Computed values

formula & symmetry & system & method & remark & result \\
\hline
4H-SiC & P63mc & C on Si's site next to F on C's site, 4H polytype, charge +3, Cs symmetry, local vibrational mode: the 2nd highest of 2 & r²SCAN & may lie within the host's longitudinal optical band & kinetic energy distribution (KED) fraction for the C atom in the defect 0.50; proportion of the vibrational mode's kinetic energy localised on one carbon atom 1.53 Å from the defect's carbon 0.13; proportion of the vibrational mode's kinetic energy localised on the carbon neighbour with the greater share among the 2 at 1.52 Å from the defect's carbon 0.10; fractional contribution to the mode kinetic energy from the lesser contributor of 2 carbon atoms 1.52 Å from the defect's carbon 0.09; angle of the mode eigenvector to the crystallographic c axis at the defect's carbon atom 19 deg \\
diamond cubic Si & Fd-3m & interstitial H, charge -1, C3v symmetry, local vibrational mode: the 2nd highest of 2, a bend or wag of H across its bond to Si, 2-fold degenerate & r²SCAN & may depend on the cell's size and k-points & kinetic energy distribution (KED) fraction for the H atom in the defect 0.97 \\
monoclinic HfO2 & P21/c & Zr on Hf's site next to interstitial N, charge +2, C1 symmetry, local vibrational mode: the highest of 2 & r²SCAN & - & kinetic energy distribution (KED) fraction for the N atom in the defect 0.63; fractional contribution to the kinetic energy of the mode from one oxygen atom located 1.36 Å from the defect nitrogen 0.23; fractional contribution to the kinetic energy of the mode from one oxygen atom located 1.38 Å from the defect nitrogen 0.14 \\